First-principles data

1. tetragonal CsNa$_{2}$SbSe$_{4}$ (space group I$\bar{4}$2m, no. 121), -0.8% axial strain in the [100] direction: DD-r²SCANH theoretical direct gap E$_{g}$,dir 3.443 eV
2. tetragonal CoPdSi (space group P4/nmm, no. 129): GGA-PBEsol cell volume per atom 12 Å³/atom
3. CdFeIr2 (space group Fm-3m): GGA-PBEsol (remark: without LO-TO splitting) top zone-centre optical mode 217 cm-1
4. tetragonal YCoC (space group P4$_{2}$/mmc, no. 131): HSE (remark: doubtful) elastic stiffness c11 242.4 GPa, elastic stiffness c12 29.93 GPa, elastic stiffness c13 57.93 GPa, elastic stiffness c33 210.7 GPa, elastic stiffness c44 42.32 GPa
5. cubic Ba$_{2}$PtNiZn$_{6}$ (space group Fm$\bar{3}$m, no. 225): AM05 (remark: doubtful: it includes the strain energy of another functional's geometry) formation enthalpy -0.3 eV per atom
6. tetragonal NbIr (space group P4/mmm, no. 123): LDA electronic density of states near the Fermi level (within about 0.2 eV) 0.822 states/eV per atom, average Fermi velocity 6.150 10⁵ m/s
7. triclinic BeAg₂SiTe₃S (space group No. 1): r²SCAN hole effective mass (harmonic mean over directions) 0.284 m_0, median energy of optical transitions 4.552 eV
8. tetragonal ordered Hf$_{0.5}$Zr$_{0.5}$Si (space group P4/mmm, no. 123), +1% axial strain in the [100] direction: r²SCAN cell length c 5.367 Å, D$_{calc}$ 6.968 g cm⁻³, average nearest-neighbor distance 2.683 Å, shortest Hf nearest-neighbour distance 2.683 Å, longest Hf–neighbour distance in the first coordination sphere 2.690 Å, mean ε$_{trans}$ -0.373 %
9. rhombohedral lithium hexafluoroplumbate (space group R3, no. 146): RPA@r²SCAN (remark: doubtful: it includes the strain energy of another functional's geometry) formation enthalpy -2.5 eV per atom
10. C22H32Se4 (space group P-1), on the lattice of C22H32S4: r²SCAN+D3(BJ) (remark: doubtful) CBM effective mass 3.87 m_0
11. 211 MAX phase Zr$_{2}$AlC: MACE-MPA-0 (machine-learned potential) shear modulus (VRH average) 82.44 GPa, Hill-averaged Young's modulus 204.9 GPa, elastic stiffness c11 233.1 GPa, elastic stiffness c12 81.44 GPa, elastic stiffness c13 76.26 GPa, elastic stiffness c33 262.1 GPa
12. rhombohedral VB$_{3}$ (space group R$\bar{3}$m, no. 166), +1.6% axial strain in the [1$\bar{1}$00] direction: HSE electronic density of states near the Fermi level (within about 0.2 eV) 0.095 states/eV per atom
13. rhombohedral ScTiP$_{2}$ (space group R$\bar{3}$m, no. 166), using the ScHfP$_{2}$ cell parameters: GGA-PBEsol electronic density of states near the Fermi level (within about 0.2 eV) 0.559 states/eV per atom, average Fermi velocity 4.002 10⁵ m/s, shear modulus (VRH average) 64.70 GPa, Hill-averaged Young's modulus 157.0 GPa, elastic stiffness c11 172.9 GPa, elastic stiffness c12 42.23 GPa
14. hexagonal ordered TiP$_{0.5}$Sb$_{0.5}$ (space group P6$_{3}$/mmc, no. 194), +1% axial strain in the [11$\bar{2}$0] direction: GGA-PBEsol electronic density of states near the Fermi level (within about 0.2 eV) 0.346 states/eV per atom, ΔE vs. the undeformed cell 0.592 meV atom⁻¹, tension-positive uniaxial stress 1.456 GPa
15. NiTi austenite: GGA-PBEsol electronic density of states near the Fermi level (within about 0.2 eV) 1.384 states/eV per atom, average Fermi velocity 3.431 10⁵ m/s
16. trigonal Ga$_{3}$Al$_{5}$N$_{7}$P (space group P3m1, no. 156): PET-MAD-S 1.6 (machine-learned potential) shear modulus (VRH average) 92.26 GPa, Hill-averaged Young's modulus 234.6 GPa, elastic stiffness c11 294.3 GPa, elastic stiffness c12 114.5 GPa, elastic stiffness c13 92.75 GPa, elastic stiffness c33 350.6 GPa
17. tetragonal niobium monoselenide (space group P4/nmm, no. 129): LDA (remark: doubtful: it relaxed to a cell whose proportions differ from the given one's by over 8%) formation enthalpy -0.6 eV per atom
18. cubic tungsten trisulfide (space group Pm$\bar{3}$m, no. 221), -0.5% axial strain in the [111] direction: rSCAN (remark: doubtful: the k-mesh, or the interpolation on it, may be too coarse) ΔE vs. the undeformed cell 0.149 meV atom⁻¹, tension-positive uniaxial stress -0.378 GPa
19. PdCu2In2 (space group R-3m): HSE frequency of the lowest Γ-point optical mode (negative values denote imaginary frequencies) 73.04 cm-1
20. ilmenite nickel(II) titanate (space group R$\bar{3}$, no. 148): GGA-PBEsol (remark: not the ground state) formation enthalpy -2.1 eV per atom; vs observed: formation enthalpy -1202.4 kJ/mol (298 K)
21. triclinic YSO (space group P1, no. 1), Cm ordered phase, 64% dissimilar pairs: GGA-PBEsol D$_{calc}$ 4.296 g cm⁻³, average nearest-neighbor distance 2.058 Å
22. SnCdSSe (space group P2/m), -2.4% biaxial strain in the (001) plane: mBJ strong optical absorption onset E$_{onset}$ at 10 μm⁻¹ 1.747 eV, reflectance R at λ = 589 nm 45.40 %, n(589 nm) 4.514, n(193 nm) 1.172, imaginary part of the refractive index at 193 nm 1.927
23. orthorhombic Ba$_{2}$CuP$_{2}$ (space group Cmc2$_{1}$, no. 36), under +1.5% shear between [100] and [001]: optPBE-vdW theoretical band gap 0.0 eV
24. tetragonal Zr$_{5}$Au$_{3}$ (space group P4/mmm, no. 123): r²SCAN cell volume per atom 21 Å³/atom